Simulation summary

At the r2SCAN+rVV10 level, atomic Cl adsorbed on α-cristobalite SiO2(101) with 4.9 NH2 per nm² (coverage of 0.61 × 10¹⁴ cm⁻²) (remark: the surface is metastable, as it has a lower form) shows a surface deformation energy of 0.27 eV, an interaction energy between the deformed adsorbate and the deformed surface of -1.22 eV, a non-local van der Waals contribution to the adsorption energy of -0.11 eV, a ΔZPE_ads of 0.02 eV and a highest harmonic wavenumber of the adsorbate of 170 1/cm.